DFT results

When F-43m ZnTe(111)A on R-3m Sb2Te3(0001), fit 2 is calculated with r²SCAN+rVV10 with HSE06 band edges, the Ev(ZnTe) - Ev(Sb2Te3) is 0.270 eV and the Ec(ZnTe) - Ec(Sb2Te3) is 2.09 eV.
We ran r²SCAN+rVV10 with HSE06 band edges on the Pr2O3 (0001) (P-3m1)/MgSb2O6 (001) (P42/mnm) heterojunction (remark: 4f levels left out) and found that its Ev(Pr2O3) - Ev(MgSb2O6) is 0.530 eV and its Ec(Pr2O3) - Ec(MgSb2O6) is 2.45 eV.